Task: estimate the hybrid DFT (HSE06) result for V_Zr-mediated Al_Zr diffusion in monoclinic ZrO2 (space group P21/c, no. 14) (net charge -5) (remark: The guest and the vacancy have formal charges of one sign, so they may repel, and be kept together only by the definition).
Answer: ΔE_m ([0 0 1] direction) 2.05 eV and highest transition-state energy among solute hops 1.37 eV

Q: What does RPA+ on r2SCAN's orbitals give for V_O-mediated F_O diffusion in polar orthorhombic HfO2 (triply positive) (remark: The guest and the vacancy have formal charges of one sign, so they may repel, and be kept together only by the definition; this method missed its lab check)?
A: The barrier height for migration in the [0 0 1] direction is 0.63 eV.

Task: estimate the DFT (r2SCAN) result for gold diffusing interstitially in tetragonal SrTiO3 (space group I4/mcm, no. 140) (singly positive).
Answer: 3D migration barrier 1.69 eV

Q: What does DFT (r2SCAN) give for manganese diffusing interstitially in θ-Al2O3 (space group C2/m, no. 12) (net charge 0, unpaired electrons: 3)?
A: The ΔE_m ([0 1 0] direction) is 0.03 eV, the upper limit of the migration energy within the (2 0 -1) plane is 2.24 eV and the activation barrier for 3D migration (upper bound) is 2.65 eV.